First-principles data

bare Ir(111), Cl atom (bonded to Ga, and to Ir of the surface; one of 2 alike) of intact adsorbed GaCl3, coverage 0.98 per nm² | PBEsol ΔSCF on r2SCAN+rVV10 geometries (remark: its lab check passed, but had no case like this; at best metastable, as a reacted form is lower) | chlorine 2p3/2 electron binding energy below the Fermi level after calibration against a single experimental peak 198.14 eV
bare, unpassivated (0001) surface of the α polymorph of Al2O3, Cl atom (bonded to Al of the surface) of reacted Cl2 (split into Cl (on O) and Cl (on Al)), coverage = 0.73/nm2 | HSE06 ΔSCF on r2SCAN+rVV10 geometries (remark: its lab check passed, but had no case like this; other products may be lower) | Cl 2p3/2 XPS peak position on a binding-energy scale zeroed at the adsorbate-free surface's vacuum level and calibrated with one measured line 202.76 eV
bare Ru(0001), Cl atom (in Cl2Si; bonded to Si) of reacted Si2Cl6 (split into ClSi (on Ru), 3 × Cl (on Ru) and Cl2Si (on Ru)), coverage 0.99 per nm² | PBEsol ΔSCF on r2SCAN+rVV10 geometries (remark: its lab check passed, but had no case like this; other products may be lower) | chlorine 2p3/2 electron binding energy below the Fermi level after calibration against a single experimental peak 199.07 eV
clean amorphous InGaZnO4 surface, Cl atom (bonded to Ti, and to Zn of the surface) of intact adsorbed TiCl4, coverage = 0.86/nm2 | r2SCAN ΔSCF on r2SCAN+rVV10 geometries (remark: its lab check passed, but had no case like this; one small patch, and a learned potential made the glass) | Cl 2p3/2 XPS peak position on a binding-energy scale zeroed at the adsorbate-free surface's vacuum level and calibrated with one measured line 204.71 eV